Calculated properties

| compound | symmetry | case | functional | remark | E_b of interstitial B to the vacancy (no ZPE, E_b > 0 for attraction) [eV] | zero-point-corrected vacancy binding energy E_bind of interstitial B (ZPE from r2SCAN, positive when binding is favorable) [eV] |
|---|---|---|---|---|---|---|
| Ta2C | P-3m1 | boron trapped by the carbon vacancy, B next to 6 Ta | r2SCAN+rVV10 on rescaled r2SCAN geometries | not checked against measurements | 3.31 | 3.31 |
| WN | Pm-3m | B trapped at a vacancy of N, B next to 6 W | r2SCAN+rVV10 on rescaled r2SCAN geometries | not checked against measurements; a site further from the vacancy may bind it more | -0.04 | -0.04 |